DFT results

LaNiGa₂ [Cmcm], (010) face by RPBE -> RPBE-calculated nitrogen adsorption energy ΔE_N* -0.90 eV
La2Rh2Ga [Cmce], (010) surface by RPBE -> RPBE-calculated nitrogen adsorption energy ΔE_N* -0.90 eV
SrNi₂Ge₂ [I4/mmm], (001) face by RPBE -> RPBE-calculated nitrogen adsorption energy ΔE_N* 0.09 eV
LaPtAl₂ [Cmcm], (010) face by RPBE -> RPBE-calculated nitrogen adsorption energy ΔE_N* -1.71 eV
hexagonal ZrRuP, (112̄1) face by RPBE -> RPBE-calculated nitrogen adsorption energy ΔE_N* -1.27 eV
ScOsGe [P6̄2m], (112̄1) face by RPBE -> RPBE-calculated nitrogen adsorption energy ΔE_N* -0.70 eV
Gd₂RuPd [P4/mmm], (001) face by RPBE -> RPBE-calculated nitrogen adsorption energy ΔE_N* -1.07 eV
ScNiSi [Pnma], (101) face by RPBE -> RPBE-calculated nitrogen adsorption energy ΔE_N* -0.89 eV
Co₅Ir₃P₄ [P4̄2m], (001) face by RPBE -> RPBE-calculated nitrogen adsorption energy ΔE_N* -0.98 eV, RPBE-calculated oxygen adsorption energy ΔE_O* 0.12 eV, difference in energy of adsorption (N minus O) at the GGA-RPBE level -1.10 eV
TbNiGe₂ [Cmcm], (131) face by RPBE -> RPBE-calculated nitrogen adsorption energy ΔE_N* -0.03 eV
C15 LaRu₂ [Fd3̄m], (111) face by RPBE -> RPBE-calculated nitrogen adsorption energy ΔE_N* -1.14 eV
ErRuSi [Pnma], (101) face by RPBE -> RPBE-calculated nitrogen adsorption energy ΔE_N* -0.74 eV